underdense amorphous InGaZnO4 of density 5.53 g/cm³, O atom (bonded to 2 In and 2 Zn at 1.96 to 2.17 Å), defect-free, quenched sample 1 by LAK on r2SCAN geometries (remark: such values missed their lab check; a learned potential made the glass) -> ¹⁷O C_Q 2.98 MHz
amorphous In-Ga-Zn-O (In:Ga:Zn = 5:1:6), Zn atom (neighbours O at 1.97, 2.00, 2.09 and 2.19 Å; H at 1.82 Å; nearest metal In at 3.02 Å; 1.82 Å from the defect) at an O vacancy holding two H (charge 0; as two H on metals; the missing O was bonded to 1 In and 3 Zn; nearest metals Zn at 1.9 Å, Zn at 1.9 Å, In at 2.1 Å, Zn at 2.2 Å and In at 3.6 Å) by HSE06 on r2SCAN geometries (remark: such values missed their lab check; a learned potential made the glass) -> C_Q (e²qQ/h) of ⁶⁷Zn 23.8 MHz, EFG asymmetry parameter η 0.58
TaNi2Te2 (space group Pnma), r2SCAN structure, axes b < a < c by HSE (remark: without dispersion, so weakly bound layers or chains may lie too far apart) -> Fermi velocity averaged over the Fermi surface 5.41 ×10⁵ m/s
wet-etch step in which aqueous HF2⁻ breaks the Ge-Si bond of the SiGe cluster model GeH2(SiH3)-SiH3, 3 further explicit waters, etchant at 1 mol/L, direct path with no adduct by ωB97M-V/C-PCM//B3LYP-D4 (remark: this method missed its lab check; ωB97M-V's barriers for Ge and SiGe are far above those from measured etch rates) -> largest free energy barrier at 25 °C measured from the reactants or any preceding minimum 167.9 kJ mol⁻¹, log10 of the Eyring rate constant per bond (s⁻¹) at 25 °C and 1 M etchant -16.6
V_O close to the interface in SiO2/Si(001) model 2, 0.8 Å into the Si from interface 1, at a site bonded to 2 Si by TASK (remark: one site in one model; shallow levels aren't counted) -> equilibrium charge state for any Fermi level position in the Si gap 0.00 e
bare W(110), reaction HfCl4 → HfCl3* + Cl* at a full inhibitor layer of 1,2,4-triazole (bound by triazole → C2H3N3*; 2.7 per nm²), 1.48 nm² cell by r2SCAN+rVV10 -> Hf–Cl distance between the reacting atoms in the transition state 3.20 Å, Cl–W distance between the reacting atoms in the transition state 3.81 Å
interstitial Mg in amorphous In2O3, Fermi level at mid-gap by PBEsol on r2SCAN geometries (remark: not checked against measurements; a learned potential made the glass) -> charge state with the lowest formation energy 2 e
180° domain wall on the (10-10) plane in wurtzite BeO, the zigzag inversion boundary IDB*, at +2% biaxial strain across the polar axis by GGA-PBEsol (remark: not checked against measurements) -> σDW 202.8 mJ/m², activation energy per unit area for moving the entire domain wall one step 431.9 mJ/m², ΔP across the domain wall 235.9 μC cm⁻²